Computed values

Formula & Symmetry & System & Functional & Remark & Result \\
\hline
antipolar orthorhombic (Pbca) HfO2 with Y on 12.5% of the cation sites and compensating vacancies on 3.12% of the O sites & - & clamped to the polar phase's (001) plane at 0% biaxial strain, in its own lowest orientation, one quasi-random Hf28Y4O62 cell & HSE06 on r²SCAN+rVV10 geometries & not checked against measurements & HOMO energy relative to the polar Pca2_1 film, anion-aligned -0.07 eV; ΔE$_{CBM}$ vs polar Pca21 film (anion alignment) -0.03 eV \\
Ru & P6$_{3}$/mmc, #194 & Si_Ru-O_i pair, supercell with 96 lattice sites & r2SCAN & - & distance between the silicon and oxygen atoms in the most energetically favorable arrangement found 1.67 angstrom \\
beta-Si$_{3}$N$_{4}$ & - & Rh-for-Si substitution, charge -1, spin 1, about C1 symmetry, nucleus: N with 2 Si at 1.67 to 1.68 Å and 1 Rh at 1.91 Å, 1.91 Å from the atom with the most spin & r²SCAN on HSE06 geometries & in a test radical the isotropic part was over 25% off the all-electron value & isotropic part of the nitrogen-14 hyperfine tensor 9.71 MHz; ¹⁴N anisotropic hyperfine constant b (A∥ = a + 2b) -2.55 MHz \\
grain boundary diffusion of Nb in bcc Mo along the Σ3(111)[1$\bar{1}$0] symmetric tilt boundary & - & - & RPBE & the same calculation in r2SCAN missed its lab check & energy difference between substitutional Nb and the most stable state of Nb there 0.00 eV; ΔE(Nb_Mo–V_Mo) vs. the lowest-energy Nb configuration there 0.79 eV; energy of interstitial or interstitialcy Nb above the most favourable Nb configuration there 0.88 eV \\
an extra Ru atom in amorphous Ru50Ti50 & - & relaxed from the largest voids, mean over sites & RPBE on r²SCAN geometries & not checked against measurements; a learned potential made the glass; the glass settled further at some sites; some hops end in hardly any well & solution energy at the easiest hop's saddle against bulk Ru 0.84 eV \\
sapphire (Al$_{2}$O$_{3}$) & - & Fe at an interstitial site, net magnetization 1 μB (q = +3), 0 μB (q = +2) & DD-r²SCAN & a lower electronic state was found; the spin is unsure; such values missed their lab check & vertical emission energy for recombination of a conduction band electron with the defect in charge state +3 5.99 eV; vertical electron photoionization energy of the defect in charge state +2 8.44 eV; classical (Franck-Condon) emission energy for radiative hole capture at charge +2 1.71 eV; E$_{opt}$ (vertical), hole photoionization to the valence band from charge +3 4.16 eV \\
gas-phase dissociative ionization e⁻ + Ni(NMe2) → Ni + NMe2⁺ (rearranged) + 2 e⁻ & - & - & B2GP-PLYP-D3(BJ)//ωB97X-D3(BJ) & not checked against measurements; the double hybrid and the other functionals disagree; spin-contaminated; an electronic state is unsure & minimum energy thermochemically required for the reaction at 0 K 7.06 eV \\
amorphous InGaZnO4 of low density (5.53 g/cm³) & - & Ga atom (bonded to 4 O; 2.65 Å from the defect) at interstitial H (charge -1; as H on metal; nearest metals Ga at 1.5 Å, Ga at 2.7 Å, Ga at 2.8 Å, Ga at 3.2 Å and Zn at 3.3 Å) & r2SCAN & not checked against measurements; a learned potential made the glass; usually not the lowest form at this charge; includes a lasting rearrangement of the glass; without the cell's charged background, about 0.2 eV higher per unit of positive charge; with the core hole its sign may differ & initial-state contribution to the Ga 1s binding energy shift from the average over Ga atoms in the defect-free film -0.49 eV; Ga 1s binding energy shift in the initial-state approximation, relative to the same atom without the defect -0.28 eV \\
fluorinated bixbyite In2O3(111), with 3.4 F per nm² & - & ligand transfer F* + Hacac → acac* + HF, which hands acac to a top In atom (originally bonded to 3 O and 3 F), 1.78 nm² cell & ωB97M-V//r²SCAN+rVV10 & not checked against measurements & most strongly bound state energy found, relative to the isolated reactants -1.48 eV \\
aqueous cleavage of the Si-Cl bond of Si(SiH3)3-Cl (a cluster model of silicon after a halogen's etch) by water (helped by F⁻) & - & direct reaction in 1 M etchant without forming an adduct, 3 extra explicit solvent waters & ωB97M-V/SMD//B3LYP-D4 & this method missed its lab check; another of the molecules may react from a side branch more easily; rough, as its top isn't a saddle & gas-phase electronic contribution to the activation free energy at 25 °C -68.1 kJ mol⁻¹; implicit solvation contribution to the free energy barrier at 25 °C 41.6 kJ mol⁻¹; ZPE contribution to ΔG‡ at 25 °C 7.0 kJ mol⁻¹; ΔH‡_thermal (25 °C, excl. ZPE) 0.0 kJ mol⁻¹; entropy correction (-TΔS) to the Gibbs activation energy at 25 °C 55.6 kJ mol⁻¹ \\
monoclinic HfO$_{2}$ & - & Te-for-O substitution, charge -1, spin 1/2, on the O site with 3 Hf at a mean 2.08 Å, about C1 symmetry, nucleus: Hf with 6 O at 2.10 to 2.24 Å and 1 Te at 2.58 Å, with the most spin & PBEsol on HSE06 geometries & hardly checked against measurements for such a metal; the orbital term is left out, and may be large; the isotropic part lacks core polarization & isotropic hyperfine coupling constant of ¹⁷⁷Hf -5.83 MHz; ¹⁷⁷Hf anisotropic hyperfine parameter b (A∥ = a + 2b) -6.51 MHz \\
alpha-quartz SiO$_{2}$ & - & complex of a S-for-O substitution and H at an interstitial site, N↑ − N↓ equivalent to 1 μB at q = 0 and 0 μB at q = -1, higher-lying local minimum at q = -1 & DD-r²SCAN & one charge is never the lowest (negative U); such values missed their lab check & vertical emission energy for recombination of a conduction band electron with the defect in charge state 0 1.13 eV; vertical electron photoionization energy of the defect in charge state -1 6.68 eV; classical (Franck-Condon) emission energy for radiative hole capture at charge -1 3.90 eV; E$_{opt}$ (vertical), hole photoionization to the valence band from charge 0 9.45 eV \\
O-substituted monolayer MoS$_{2}$ (2.9 O per nm² on S sites) & - & recoil ejection of MoO2 from the surface, E$_{kick}$ = 19.18 eV away from the surface along its normal, on MoO$_{2}$ as a whole incl. bridging ligands, single run, 4 Mo-S and 4 O-Mo anchoring bonds, Mo 1.66 Å below the topmost atom, 1.40 nm² cell, 0 K & r²SCAN molecular dynamics & - & Δz(MoO$_{2}$, t = 9.85 fs) 0.510 angstrom; Δz(MoO$_{2}$, t = 23.33 fs) 1.06 angstrom; Δz(MoO$_{2}$, t = 38.95 fs) 1.56 angstrom; Δz(MoO$_{2}$, t = 54.53 fs) 2.02 angstrom; Δz(MoO$_{2}$, t = 75.9 fs) 2.55 angstrom; Δz(MoO$_{2}$, t = 96.1 fs) 3.01 angstrom \\
bare CoSi2(111), ending in a Si-Co-Si trilayer & - & ordered monolayer of the phosphonic acid C4H11O3P (R-PO(OH)2 → RPO3H* + ½ H2, R = butyl), coverage 4.1 molecules nm⁻², 2 per surface cell & r²SCAN+rVV10 on rev-vdW-DF2 geometries & not checked against measurements & substrate work function before coating 5.34 eV \\
wurtzite AlN & - & complex of a Ti-for-Al substitution and H at an interstitial site, N↑ − N↓ equivalent to 0 μB at q = +2 and 1 μB at q = +1, higher-lying local minimum at q = +1 & DD-r²SCAN & one charge is never the lowest (negative U); the pair isn't bound at some charges; such values missed their lab check & vertical emission energy for recombination of a conduction band electron with the defect in charge state +2 2.31 eV; vertical electron photoionization energy of the defect in charge state +1 4.15 eV; classical (Franck-Condon) emission energy for radiative hole capture at charge +1 2.50 eV; E$_{opt}$ (vertical), hole photoionization to the valence band from charge +2 4.33 eV \\
the second intermediate in the aqueous cleavage of the Si-N bond of Si(NHSiH3)2(NH2)-NHSiH3 (a cluster model of silicon nitride) by H2PO4⁻ & - & 3 further explicit waters, etchant at 1 mol/L, associative path; at this point: adduct & ωB97M-V/SMD//B3LYP-D4 & - & bond order (Wiberg) of the Si–N linkage to the departing fragment 0.41; central Si atomic charge (IAO) 1.73 e; q$_{IAO}$(leaving N) -0.94 e; Wiberg bond index (WBI) for the new Si-O bond 0.70 \\
zinc blende AlN with B on 4.17% of the cation sites and Y on 4.17% of the cation sites & - & stress-free, one quasi-random Al44B2Y2N48 cell & LDA & not checked against measurements & energy difference from the wurtzite phase, E − E$_{wurtzite}$ 52.2 meV per formula unit \\
the gas-phase oxidative addition IrH(PF3)3 + CH3OH → IrH2(CH3O)(PF3)3 & - & - & ωB97M-V//ωB97X-D3(BJ) & this method missed its lab check on transition metals' reaction enthalpies; a species has a lower, rearranged form; strong spin-orbit coupling is left out; a species is a high-lying triplet, not what would really form & enthalpy change from reactants to products at 298 K 261.9 kJ mol⁻¹; Gibbs free energy change for the reaction at 100 °C and 1 bar 316.5 kJ mol⁻¹; Gibbs free energy change for the reaction at 200 °C and 1 bar 332.0 kJ mol⁻¹; Gibbs free energy change for the reaction at 300 °C and 1 bar 347.3 kJ mol⁻¹; Gibbs free energy change for the reaction at 400 °C and 1 bar 362.4 kJ mol⁻¹ \\
4H-SiC & - & complex of a Cl-for-C substitution and a Ti-for-Si substitution, 4H polytype, charge +1, spin 1, on the quasi-cubic site of C and the quasi-cubic site of Si, about Cs symmetry, nucleus: Ti with 4 C at 1.96 to 2.38 Å, 1 Cl at 2.41 Å and 1 Si at 2.63 Å, part of the defect and with the most spin & r²SCAN on HSE06 geometries & not checked against measurements; the ground state is unsure & ⁴⁷Ti quadrupolar coupling constant 51.8 MHz \\
the reaction Al(CH3)2(Cp)* → Al(CH3)(Cp)* + CH3* on Al-terminated θ-CuAl2(001) & - & - & harmonic transition-state theory on rev-vdW-DF2 & this method missed its lab check on barriers; an adsorbate's ring lies on the surface, and has nearly left its metal & log10 of the rate constant of the forward reaction in s⁻¹ at 200 °C 11.6; log10 of the rate constant of the forward reaction in s⁻¹ at 300 °C 11.9; log10 of the rate constant of the forward reaction in s⁻¹ at 400 °C 12.1 \\
Ga-site Cu near the a-Al$_{2}$O$_{3}$/a-InGa$_{3}$Zn$_{2}$O$_{8}$ interface & - & within a-InGa$_{3}$Zn$_{2}$O$_{8}$, 0.4 Å beyond interface 1, first shell of 4 O & TASK & one site in one model; a metastable level in HSE06; the glass itself may hold the carrier; includes a wider rearrangement of the stack; not converged with the cell's size; its depth differs with its charge & thermodynamic transition level ε(+3/+2) relative to the valence band maximum of amorphous InGa$_{3}$Zn$_{2}$O$_{8}$ 0.26 eV; thermodynamic transition level ε(+2/+1) relative to the valence band maximum of amorphous InGa$_{3}$Zn$_{2}$O$_{8}$ 0.82 eV \\
added oxygen atom in amorphous Pd$_{80}$Si$_{20}$ & - & over-cell mean, most stable site occupation 0.5 in equilibrium with triplet O$_{2}$ treated as an ideal gas & r2SCAN & not checked against measurements; a learned potential made the glass & log₁₀ P (gas pressure P in bar) at 25 °C -18.6; log₁₀ P (gas pressure P in bar) at 100 °C -13.1; log₁₀ P (gas pressure P in bar) at 400 °C -3.4 \\
thermal ALD of RuAl on Al/Ru-terminated RuAl(110) from Ru(chd)(CO)3, then Al(CH3CH(CH2)CH3)3 & - & doses: 10 Pa for 2 s then 100 Pa for 10 s, with 5 s purges, chd: 1,3-cyclohexadiene & a mean-field microkinetic model on rev-vdW-DF2 (worse than guessing on published processes) & this model missed its lab check; growth from the precursor alone may be false; the model has no sink for the precursor's carbon, so any that stays limits growth; no growth of RuAl, with solid C favoured; that may be false, as this functional puts deposition too far uphill; the precursor alone deposits more if its residues can form a compound & net growth per cycle (GPC) of Al at 300 °C 0.00 atoms/nm²; net growth per cycle (GPC) of Ru at 300 °C 0.00 atoms/nm² \\
elementary step MoI$_{4}$* + * → MoI$_{3}$* + I* on Mo$_{5}$Si$_{3}$(110) with Si termination & - & - & rev-vdW-DF2 & this method puts whole depositions too far uphill & reaction energy relative to isolated adsorbed species, without coadsorbate interactions -2.36 eV \\